Formula; Case; Method; Remark; Lower limit of log10 r_uptake(Mo(110)) − log10 r_uptake(SiO₂) at 550 °C; Upper limit of log10 of the uptake rate on Mo(110) over that on SiO₂ at 550 °C
pristine Mo(110) compared to a-SiO₂ with a surface OH density of 4.1 per nm²; "initial uptake of MoOCl4 after the inhibitor 3-hexyne (100 Pa; a full layer wherever it stays), precursor pressure at the surface 10 Pa"; transition-state theory on r2SCAN+rVV10 (no better than guessing on published processes); "this method missed its lab check on sticking probabilities; first steps on ideal surfaces, not a film's selectivity; one patch of a glass that a learned potential made; the limits are for a further step that takes 1 s or no time; the slab has a lower form; this approach missed its lab check on selectivity; uptake on Mo(110) is rough"; 0.2; 2.3